At the r2SCAN level, BaCu2As2(101) surface (I4/mmm, tetragonal) (7.9 Å thick film) shows a surface energy γ of 0.62 J m-2. According to SCAN, bismuth phosphide(11-20) surface (R3m, rhombohedral) (10.2 Å thick film) has an electron affinity of 4.30 eV. According to PBEsol, VFeSb(110) surface (F-43m, cubic) (8.1 Å thick film) (remark: doubtful) has a work function Φ of 4.35 eV. At the r2SCAN+rVV10 level, the Sb_Sn defect (site 3 of 3) in Sn3PtSe8 (P2/m, monoclinic) (sublattice concentration 1/6) (remark: doubtful: it includes the strain energy of another functional's geometry) shows a substitution energy E_sub of 0.95 eV.